Calculated properties

Ga$_{3}$In$_{2}$P$_{2}$Sb$_{3}$ (Cm, No. 8), (010) surface plane, 6.4 Å thin film
functional: DFT (PBEsol)
valence band maximum below the vacuum level: 4.93 eV

Te$_{2}$SeO$_{7}$ (Pmn2$_{1}$, No. 31), atomically thin sheet, thickness of 2 layers
functional: MS-B86bl
valence band maximum below the vacuum level: 8.05 eV